First-principles data

Calculations on gaseous CoC16H34N4, the monomer of Co2(C8H17N2)4 (C8H17N2 has SMILES CC[N-]C(C)=NC(C)(C)C) (from the P21/c polymorph, 4 formula units per primitive cell) with rev-vdW-DF2 yield a molecular dipole moment of 0.19 D.